Calculated properties

reaction AlCl3* → AlCl2* + Cl* on Al-terminated γ-TiAl(110) precovered with 8.8 CH3 per nm², 1.37 nm² of surface per periodic cell / rev-vdW-DF2 (remark: this method missed its lab check on clean surfaces' barriers; the layer has a lower arrangement that the search missed; the surface itself rearranges; counts from the reactant's rearranged layer; the search may have missed a lower arrangement of the layer; may include a further rebuilding of the surface; the layer is metastable; any barrier to entering the layer is left out; no saddle, and the path may rise further) / energy of the proposed path's top relative to the gas-phase reactant -0.92 eV
ZnTe:Na (F-43m, N_Na = 2.8×10²⁰ cm⁻³, 1.56% of Zn sites), ordered neutral dopants, r2SCAN+rVV10 lattice parameters of the pristine host, spin-orbit coupling neglected / TASK on r2SCAN geometries (remark: the same calculation in HSE06 missed its lab check) / rise of the absorption edge (undoped host with as many holes in rigid bands) 0.199 eV / optical effective mass (undoped host with as many holes in rigid bands) 0.507 m_e / unscreened plasma energy (undoped host with as many holes in rigid bands) 0.869 eV
Cl/NH-terminated β-Si₃N₄(0001) (6.0 Cl/nm², 6.0 NH/nm²), etch step (*N)SiCl3 + HCl(g) + H2O(g) → *NH + H2O(g) + SiCl4(g) (HCl breaking the last Si-N back bond, with H2O as the proton's relay; once the site has reacted with 2 HCl), computational cell spanning 1.50 nm² in the surface plane / RPBE//r2SCAN+rVV10 (remark: r2SCAN+rVV10 missed its lab check on barriers; includes the strain of a crowded layer) / activation barrier (from the adsorbed state) 2.04 eV / transition-state energy (relative to the separated reactants) 2.07 eV / reverse barrier (from the adsorbed products) 3.97 eV / overall barrier (largest rise from any state to a later one, desorption included) 2.07 eV
wurtzite-phase Al₀.₆₇Sc₀.₃₃N(0001) layer between two platinum (111) contacts held at the same potential, 8 cation planes thick, ordered alloy with zigzag chains of the rarer cation, fcc Pt strained to fit the film, single domain, with 1/3 F added for each outermost cation at its top interface, polarized away from the top interface / TASK on r2SCAN+rVV10 geometries (remark: not checked against measurements; an interface reacted) / shift of the top interface's electron barrier from the stoichiometric interface's 0.23 eV
Al₃InP₄ [P4̄3m, cubic], Hf substituting for In, atomically ordered alloy / DFT-r2SCAN / distance from the Hf atom to its nearest neighbour, P (charge +1) 2.51 Å / displacement of the Hf atom from the lattice site (charge +1) 0.01 Å / distance from the Hf atom to its nearest neighbour, P (charge 0) 2.51 Å / displacement of the Hf atom from the lattice site (charge 0) 0.01 Å
O interstitial near the interface of SiO₂ on the (0001) and (000-1) faces of 4H-SiC, model 3, 0.1 Å into the 4H-SiC from interface 1, the Si face, (0001), of 4H-SiC against SiO2, bonded to 1 C + 1 Si at charge 0 / DFT-HSE06 (remark: one site in one model; shallow levels aren't counted) / stable charge across the gap of 4H-SiC 0.00 e
protonolysis reaction Al(C₂H₅)₃(g) + CH₃SH(g) → Al(C₂H₅)₂(CH₃S)(g) + C₂H₆(g) / ωB97M-V//ωB97X-D3(BJ) (remark: this method missed its lab check on activation energies) / activation enthalpy at 298 K (from separated reactants, singlet path) 9.2 kJ/mol
amorphous 1:3:2 indium-gallium-zinc oxide, Zn atom (bonded to 4 O; 3.17 Å from the defect) at an O vacancy (charge 0; the missing O was bonded to 1 Ga and 3 Zn; nearest metals Zn at 1.2 Å, Ga at 1.4 Å, Zn at 3.0 Å, Zn at 3.2 Å and Ga at 3.2 Å) / DFT-r2SCAN (remark: not checked against measurements; a learned potential made the glass; includes a lasting rearrangement of the glass; with the core hole its sign may differ) / initial-state Zn 1s binding-energy shift (relative to its element's mean in the defect-free film) 0.26 eV / initial-state Zn 1s binding-energy shift (relative to the same atom without the defect) 0.28 eV